First-principles data

KMgBi in P4/nmm was studied in revTPSS (remark: doubtful), where its directional harmonic mean hole mass ⟨1/m_h*⟩⁻¹ equals 0.169 m_e. Mg3ZnO4 in Pm-3m was studied in DFT (PBEsol) (remark: doubtful), where its directional harmonic mean hole mass ⟨1/m_h*⟩⁻¹ equals 0.939 m_e. Within SCAN, alpha-GeTe in R3m (-0.8% biaxial strain in the (0001) plane) is found to have a directional harmonic mean hole mass ⟨1/m_h*⟩⁻¹ of 0.117 m_e, a strain energy E_s of 1.252 meV per atom and an average of the two in-plane principal stresses (tension taken as positive) of -0.851 GPa. As measured, GeTe (R3m) has a hole mass of 0.3 m_e (2e+20 carriers per cm³, density-of-states). AlAs (pressurized to 2 GPa) was studied in DFT-LDA, where its directional harmonic mean hole mass ⟨1/m_h*⟩⁻¹ equals 0.234 m_e.